Simulation summary

Ir4AuSn5 [P4/mmm] (on the lattice of Co4AuSn5) was studied in DFT (PBEsol), where its mean distance to the nearest neighbour equals 2.749 Å and its mean distance from the Ir site to its first shell of neighbours equals 2.905 Å.
orthorhombic Ag1 Ga1 Te2 [Amm2] (uniaxial [010] strain of -2.4%, laterally clamped) was studied in r2SCAN meta-GGA, where its mean distance to the nearest neighbour equals 2.646 Å, its shortest distance from Ga to its first shell of neighbours equals 2.595 Å and its longest distance from Ga to its first shell of neighbours equals 2.862 Å.
Within HSE06+D3, ScSiSe3 [P-31m] (on the lattice of ScSiTe3) is found to have a mean distance to the nearest neighbour of 2.418 Å and a mean distance from the Se site to its first shell of neighbours of 2.336 Å.
Within HSE06 hybrid DFT, Sr4Ti3O10 [I4/mmm] (+3% shear strain between [110] and [001]) is found to have a mean distance to the nearest neighbour of 2.096 Å, a shortest distance from Ti to its first shell of neighbours of 1.932 Å and a longest distance from Ti to its first shell of neighbours of 1.987 Å.